At the DFT-r2SCAN level, tetragonal Y$_2$ZnIn in P4/mmm, tetragonal (+1.2% uniaxial strain parallel to [001]) shows a cell length a of 3.618 Å, a c lattice constant of 7.506 Å, a mass per unit volume of 6.049 g/cm3, a mean NN distance of 3.135 Å, a d$_{min}$(Y–first shell) of 3.095 Å and a largest Y–ligand distance in the first coordination shell of 4.023 Å.
According to PET-MAD-S 1.6 (machine-learned potential), tetragonal BaZnGa$_2$Al in I-4m2, tetragonal (remark: without LO-TO splitting) has a top zone-centre optical mode of 256 cm⁻¹.